With non-spin-polarized r²SCAN+rVV10//rev-vdW-DF2 in VASP, we obtain for the reaction RhCl(CO)2* + B* → Rh(CO)2* + BCl* on the Rh(211) surface (remark: the same calculation in rev-vdW-DF2 missed its lab check; these minima needn't be the lowest) a forward activation energy from the local minimum immediately preceding the transition state of 0.341 eV and an Ea,rev from the local minimum directly following the TS of 0.061 eV.

With non-spin-polarized r²SCAN+rVV10//rev-vdW-DF2 in VASP, we obtain for the reaction SiH2I* → SiH2* + I* on Cu(111) (remark: the same calculation in rev-vdW-DF2 missed its lab check; these minima needn't be the lowest) a forward activation energy from the local minimum immediately preceding the transition state of -0.032 eV and an Ea,rev from the local minimum directly following the TS of 0.200 eV.

Calculations on the reaction CH2NH2* → CHNH2* + H* on MnP-type RhSi(011) with non-spin-polarized r²SCAN+rVV10//rev-vdW-DF2 in VASP (remark: the same calculation in rev-vdW-DF2 missed its lab check; these minima needn't be the lowest) yield a forward activation energy from the local minimum immediately preceding the transition state of 0.876 eV and an Ea,rev from the local minimum directly following the TS of 0.244 eV.

With non-spin-polarized r²SCAN+rVV10//rev-vdW-DF2 in VASP, we obtain for the surface reaction CH3(a) → CH2(a) + H(a) over Al3Sc(111) (remark: the same calculation in rev-vdW-DF2 missed its lab check; these minima needn't be the lowest) a forward activation energy from the local minimum immediately preceding the transition state of 1.012 eV and an Ea,rev from the local minimum directly following the TS of 1.325 eV.